First-principles data

## reaction Al(CH3CH(CH2)CH3)2(Cp)* → Al(CH3CH(CH2)CH3)(Cp)* + CH3CH(CH2)CH3* on Al-terminated RuAl(100)
harmonic transition-state theory on r²SCAN+rVV10//rev-vdW-DF2 results
remark: the same calculation in rev-vdW-DF2 missed its lab check on barriers; an adsorbate's ring lies on the surface, and has nearly left its metal
log₁₀ of the forward rate constant kf (s⁻¹) at 200 °C: 4.0
log₁₀ of the forward rate constant kf (s⁻¹) at 300 °C: 5.6
log₁₀ of the forward rate constant kf (s⁻¹) at 400 °C: 6.6